DFT results

Calculations on Nb2NiPt3 (No. 5) with PET-OMat-S (machine-learned potential) yield a Hill-averaged shear modulus GH of 97.98 GPa, an aggregate Young's modulus Y (VRH) of 256.1 GPa, a highest Γ-point phonon frequency of the simulation cell of 243.0 1/cm, an E_mix (ref. NbPt2 and NbNi2, both Immm) of -7.798 meV/atom, a Poisson's ratio from the Hill-averaged bulk and shear moduli of 0.307 and a speed of sound (longitudinal, polycrystalline) of 4.870 km/s.